Compound; Symmetry; Functional; Computed least direct gap slope with log volume [eV]; Hydrostatic bulk modulus [GPa]
ScSrAsO; Pmc2_1, No. 26; DFT-r2SCAN; -1.14; 49.0
AlBiBaS4; P2_1/m, No. 11; r2SCAN+rVV10; 2.43; 30.4
hafnium sulfate; Pnma, No. 62; DFT-r2SCAN; -1.71; 87.8
Ba2AgO2F; R-3m; DFT-r2SCAN; 1.71; 48.3